DFT results

## Ca₂MgAgCd₂As₄ (C2/m)
r²SCAN results
volumetric mass density: 5.22 g/cm3
energy relative to the most stable decomposition products: 48 meV atom⁻¹
crystal binding energy relative to isolated atoms: 2.98 eV per atom
DOS at the Fermi level: 0.30 per eV per atom